Computed values

When Ir4CoFe (Cmc2_1) is calculated with DFT-r2SCAN, the ħω_p is 3.48 eV, the square root of the mean-square Fermi velocity is 2.52 ×10⁵ m/s, the ρ0 × λ is 11.9 ×10⁻¹⁶ Ω m², the ωp,min is 1.72 eV, the ωp,max is 5.25 eV and the resistivity scaling figure of merit ρλ for the best axis is 5.92 ×10⁻¹⁶ Ω m². When Ca7Ge3N2 (Cmmm) is calculated with DFT-r2SCAN, the mean atomic volume is 22.2 A^3/atom. When InMg2Sc (P4/mmm) is calculated with DFT-r2SCAN, the n(Sc 3d) per atom summed over filled states is 2.1, the EF-referenced center of mass of the occupied Sc 3d partial DOS is -1.10 eV, the n(In 5s) per atom summed over filled states is 1.5, the EF-referenced center of mass of the occupied In 5s partial DOS is -5.59 eV, the n(In 5p) per atom summed over filled states is 3.3 and the EF-referenced center of mass of the occupied In 5p partial DOS is -2.07 eV. When AgRh2Zr2 (P4/mbm) is calculated with DFT-r2SCAN, the bare Drude plasma energy is 3.53 eV, the unscreened plasma energy (minimum over polarisation directions) is 2.76 eV, the energy of the lowest plasmon mode is 11.61 eV, the solar absorptance of an opaque sample is 44 %, the VLT (10 nm film) is 27 % and the hyperbolic spectral bandwidth Δ(ħω) is 0.00 eV. We ran DFT-r2SCAN on MnZr3Sc3Te2 (P-62m) and found that its ε1 at 633 nm is 1.2 and its optical dielectric constant (imaginary part, 633 nm) is 17. When NbMnTe2 (Cmce) is calculated with r²SCAN+rVV10, the heat of formation is -0.45 eV atom⁻¹. When InCuPt6 (P4/mmm) is calculated with DFT-r2SCAN, the shear modulus G is 59.3 GPa, the Young's modulus is 164 GPa, the Poisson ratio is 0.38, the density is 18.3 g/cc, the incompressibility K is 230 GPa and the A^U is 0.51. We ran r²SCAN+rVV10 shifted to the HSE06 gap on UCa2K3Se6 (C2/m) and found that its calculated offset of the absorption onset above the band gap is 0.39 eV, its direct absorption edge (α = 10 μm⁻¹) is 2.97 eV, its coefficient of direct absorption for 589 nm light is 0.00 per μm and its theoretical maximum power conversion efficiency of a 0.5 μm thick solar cell from direct absorption is 6.2 %. We ran DFT-r2SCAN on InPdRh2B (P4/mmm) and found that its heat of formation is -0.45 eV atom⁻¹. When ZnNiZr2 (P4/mmm) is calculated with DFT-r2SCAN (remark: metallic, and in good metals electrons carry most of the heat), the bulk modulus divided by modulus of rigidity is 3.07, the longitudinal sound velocity is 4.88 km s⁻¹, the shear-wave speed cs is 2.32 km s⁻¹, the Debye velocity is 2.61 km s⁻¹, the ΘD is 300 K and the amorphous limit of the lattice thermal conductivity is 0.79 W m⁻¹ K⁻¹. When SnPd15Mg4 (P4/mmm) is calculated with DFT-r2SCAN, the density of states at the Fermi energy is 0.82 per eV per atom. We ran r²SCAN+rVV10 on Bi2InRb3 (Ibam) and found that its n(Rb 4p) per atom summed over filled states is 6.0, its occupied Rb 4p band centre relative to the VBM is -12.20 eV, its n(In 5s) per atom summed over filled states is 1.2, its occupied In 5s band centre relative to the VBM is -4.90 eV, its n(In 5p) per atom summed over filled states is 1.9 and its n(Bi 6s) per atom summed over filled states is 1.7.